First-principles data

DFT (LDA) predicts that MgCu2-type Pt<sub>2</sub>Sr has a density of states within about 0.2 eV of the Fermi level of 0.667 states/eV per atom.
DFT (PBEsol) predicts that an ultrathin sheet of ordered WS<sub>0.5</sub>Se<sub>1.5</sub> (remark: doubtful) has an ionization energy of 5.12 eV.
DFT (PBEsol) gives L12 Fe3Pd in Pm-3m (remark: doubtful) a bulk modulus of 196 GPa.
DFT (PBE) gives tetragonal I<sub>6</sub>KNa<sub>2</sub>Sb in P4/m a hole mass (harmonic mean over directions) of 1.073 m_e.
DFT (PBE) predicts that rhombohedral ordered AlP<sub>0.5</sub>As<sub>0.5</sub> in R3m (+2.4% (0001) biaxial strain, out-of-plane dimension fixed) (remark: without LO-TO splitting) has a top optical phonon of 396 cm-1.
DFT (PBE) gives HgMgS2 in P3m1 (-2% uniaxial strain along [0001]) a mean transverse strain of 0.600 %.
DFT (PBE) gives a sheet of PbCl2 (+1% uniaxial strain along a shortest lattice vector) an ionization energy of 7.45 eV.
PBE+D3(BJ) predicts that SnReS4 in P-6m2, hexagonal has a density of 6.106 g/cm³, a mean distance to the nearest neighbour of 2.494 Å, a lattice constant a of 3.415 Å, a lattice constant c of 11.66 Å and a mean distance from the Sn site to its 6 nearest neighbours of 2.566 Å.